{"formula": "periclase (magnesium oxide)", "case": "Hg_{Mg}, charge +1, spin 1/2, about D4h symmetry, nucleus: Hg with 6 O at 2.17 to 2.29 Å, part of the defect and with the most spin", "xc": "HSE06", "remark": "the isotropic part lacks core polarization", "principal ¹⁹⁹Hg hyperfine coupling smallest in magnitude [MHz]": -1742, "principal ¹⁹⁹Hg hyperfine coupling of middle magnitude [MHz]": -1742, "principal ¹⁹⁹Hg hyperfine coupling largest in magnitude [MHz]": -2155}